Calculations on Co3Si [Fm-3m] with MACE-MPA-0 (machine-learned potential) yield a volume of 10.8 Å³ per atom.
With WC, we obtain for YSc2InN4 [Cmmm] a volume of 12.3 Å³ per atom.
Calculations on Cr3Si-type V3Pt (uniaxial [110] strain of +1.5%) with MEAM (force field) yield a lowest optical phonon at the zone centre (negative if imaginary) of 101.0 cm⁻¹.
With PBEsol, we obtain for AcTlSe2 [R-3m] an elastic Debye temperature of 165.3 K.